First-principles data

hexagonal InN₂STi₄ (No. 187), Vac_S×, supercell of 32 atoms by HSEsol → density of states within about 0.4 eV of the Fermi level 0.437 states/eV per atom
tetragonal Ba₂Ga₄Ge₃Zn (No. 115), Vac_Ga× (site 2 of 3), supercell of 30 atoms by DFT-HSE06 → density of states within about 0.4 eV of the Fermi level 0.245 states/eV per atom
rhombohedral Ca₂CuPt₃ (No. 166) by HSEsol → density of states within about 0.4 eV of the Fermi level 0.391 states/eV per atom
orthorhombic IrTa (No. 51) by OFR2 → density of states within about 0.4 eV of the Fermi level 0.760 states/eV per atom
rhombohedral Sb (R-3m), Pd substituting for Sb, 1 in 32 by BEEF-vdW → density of states within about 0.4 eV of the Fermi level 0.316 states/eV per atom
triclinic Ag₂RhSr₅ (No. 2), Au_Rh, substitution level 1/4 by DFT-HSE06 → density of states within about 0.4 eV of the Fermi level 0.542 states/eV per atom
Heusler Co₂FeGe by DFT-r2SCAN → density of states within about 0.4 eV of the Fermi level 0.242 states/eV per atom, largest spin moment on one atom 3.142 μB
triclinic Al₃CuY₃ (No. 2), Si_Al (next to 2 Al), substitution level 1/12 by DFT (LDA) → density of states within about 0.4 eV of the Fermi level 0.832 states/eV per atom
tetragonal Cu₄KS₃ (No. 123), Vac_K×, supercell of 32 atoms by DFT-HSE06 → density of states within about 0.4 eV of the Fermi level 0.412 states/eV per atom
B1 HfN, Au_Hf, substitution level 1/27 by r²SCAN+SOC → density of states within about 0.4 eV of the Fermi level 0.260 states/eV per atom
monoclinic Al₆Au₂Pd (No. 12), Vac_Al× (next to 6 Al, 2 Au and 2 Pd), supercell of 45 atoms by GAM → density of states within about 0.4 eV of the Fermi level 0.334 states/eV per atom
monoclinic B₂Ni₇Sc₃ (No. 12) by DFT-HSE06 → density of states within about 0.4 eV of the Fermi level 0.400 states/eV per atom
Zr10AlSnSb4 (C2), neutral Zr-on-Sb antisite, 32-atom cell by r²SCAN+SOC → density of states within about 0.4 eV of the Fermi level 0.731 states/eV per atom
Ti5MnRh6 (P2/m) by HISS → density of states within about 0.4 eV of the Fermi level 0.432 states/eV per atom, spin polarisation near the Fermi level -0.78 %, largest spin moment on one atom 4.442 μB
tetragonal Ge₂Ru₂Y (No. 139), Sb_Ge, substitution level 1/10 by DFT-PBEsol → density of states within about 0.4 eV of the Fermi level 0.536 states/eV per atom
W2TiMoTe8 (P-6m2), neutral W vacancy, 36-atom cell by DFT-HSE06 → density of states within about 0.4 eV of the Fermi level 0.334 states/eV per atom
hexagonal Pt₂Sn₃ (No. 194), Sc_Sn (10-fold site), 4.17% Sc doping by optB86b-vdW → density of states within about 0.4 eV of the Fermi level 0.338 states/eV per atom
monoclinic ordered Mg₀.₇₅Zn₀.₂₅Pt (No. 12) by rev-vdW-DF2 → density of states within about 0.4 eV of the Fermi level 0.244 states/eV per atom
tetragonal AsAuPdSbSr (No. 129) by DFT-PBEsol → density of states within about 0.4 eV of the Fermi level 0.395 states/eV per atom
tetragonal Pt₁₂ScSn₃ (No. 123) by r²SCAN+D3(BJ) → density of states within about 0.4 eV of the Fermi level 0.418 states/eV per atom
triclinic BiIn₂Sb₃Te₉ (No. 1) by r²SCAN+D3(BJ) → density of states within about 0.4 eV of the Fermi level 0.154 states/eV per atom
orthorhombic ordered FeGa₀.₂₅Al₀.₇₅ (No. 47) by MS1 (remark: doubtful: the cells may be in different spin or electronic states, so their differences needn't come from the stated change) → density of states within about 0.4 eV of the Fermi level 0.477 states/eV per atom, spin polarisation near the Fermi level -47.16 %, largest spin moment on one atom 0.942 μB
cubic Hf₃NZr (No. 221), P_N, substitution level 1/8 by r²SCAN-L → density of states within about 0.4 eV of the Fermi level 0.856 states/eV per atom
rhombohedral AgCu₂Sc₄Zn (No. 166) by DFT-HSE06 → density of states within about 0.4 eV of the Fermi level 0.569 states/eV per atom
tetragonal PdTi₄ (No. 139), W_Ti (next to 1 Pd and 13 Ti), substitution level 1/20 by HSE03 → density of states within about 0.4 eV of the Fermi level 0.811 states/eV per atom
LaSc2O4 (Fd-3m) by HSE12s → density of states within about 0.4 eV of the Fermi level 0.325 states/eV per atom
tetragonal Pt₆ScZn (No. 123), Ag_Zn, substitution level 1/4 by DFT-PBEsol → density of states within about 0.4 eV of the Fermi level 0.725 states/eV per atom
Ag2SnAsSe4 (P1), neutral Se vacancy (next to 3 Ag, 2 As and 1 Sn), 32-atom cell by DFT (LDA) → density of states within about 0.4 eV of the Fermi level 0.278 states/eV per atom
tetragonal FeRu₂Ti₃ (No. 123) by DFT-r2SCAN (remark: doubtful: the average over energy may be far from the value at the Fermi level itself, and can even change the other way) → density of states within about 0.4 eV of the Fermi level 0.317 states/eV per atom
tetragonal Al₃Pt₁₂Ta (No. 123), Bᵢ×, supercell of 32 atoms by DFT-r2SCAN → density of states within about 0.4 eV of the Fermi level 0.308 states/eV per atom
Ni8B3C (P422) by SCAN → density of states within about 0.4 eV of the Fermi level 0.595 states/eV per atom
Ba2GaSi3 (Fmmm), neutral Ga vacancy, 24-atom cell by WC → density of states within about 0.4 eV of the Fermi level 0.467 states/eV per atom